Simulation summary

| crystal | symmetry | theory | bulk modulus K [GPa] |
|---|---|---|---|
| Sc₄ZrTaCo₆ | I4/mmm | MACE-MPA-0 (machine-learned potential) | 128 |
| Ga₂SSe₂ | Cm | r2SCAN | 34 |
| Sr₃Ca₄Zn | P4/mmm | PET-MAD-S 1.6 (machine-learned potential) | 16 |
| Cd₄Zn₂Se₅Te | Cm | Stillinger-Weber (force field) | 58 |
| HfZrS₂Te₂ | Cm | rVV10 | 31 |
| HfSn2GeO8 | Immm | PBEsol | 203 |
| Mg₄SnSe₅ | Imm2 | PET-OMat-S (machine-learned potential) | 40 |
| Sc₄AsTeSe₃ | Cm | PBEsol | 64 |
| TiVWFe₉ | R3m | PET-OMat-S (machine-learned potential) | 135 |
| ordered Ba₀.₈Sr₀.₂Zn | P4/mmm | PBEsol | 25 |
| ordered MgSe₀.₅Te₀.₅ | I4̄2d | PBEsol | 42 |
| Sc₆Se₂S₃ | C2/m | PET-MAD-S 1.6 (machine-learned potential) | 85 |
| Mg₃LuSc₂N₃O₃ | C2/m | HSE06 | 182 |
| Co2Ni3 | R-3m | PBEsol | 234 |
| La₂Ga₂Te₂SeS | Pm | PBEsol | 57 |
| NbV₃Mo₂Si₂ | Pmm2 | PET-OMat-S (machine-learned potential) | 195 |
| YLuSb₂O₈ | C2 | PBEsol | 156 |
| CdHg2Zn2S5 | Cm | Stillinger-Weber (force field) | 73 |
| Sc₄MoAl₃ | I4/mmm | PET-MAD-S 1.6 (machine-learned potential) | 87 |
| Co3ZnGa2 | P4/mmm | r2SCAN | 196 |
| In3P2As | C2 | PBEsol | 63 |
| MnCrIr₆ | P6̄m2 | r2SCAN | 285 |
| TiMn₂Ga₃ | Cmmm | PBEsol | 121 |
| Ga₄Al₂P₃Sb₃ | Cm | PET-MAD-S 1.6 (machine-learned potential) | 62 |